Calculated properties

Cu2CdGeSe4 in Pc, neutral Ge-on-Cd antisite, 32-atom cell | r2SCAN meta-GGA | mean outward shift of the defect site's first shell of neighbours: 0.054 Å | largest shift of a host atom: 0.330 Å
NdRh2P2 in P4/nmm | HSE06 hybrid DFT | density of states within about 0.2 eV of the Fermi level: 0.313 states/eV per atom | spin polarisation near the Fermi level: 1.15 % | largest spin moment on one atom: 3.039 μB
Ti2ZrRh3 in P4/mmm | HSE06 hybrid DFT | theoretical band gap: 0.00 eV
C1 Ge5 Si4 in R3m, rhombohedral, (11$\bar{2}$0) surface plane, 5.7 Å thick | r2SCAN meta-GGA | mean distance to the nearest neighbour: 2.224 Å | distance between the film's outermost nuclei: 4.823 Å | shortest distance between two atoms: 1.588 Å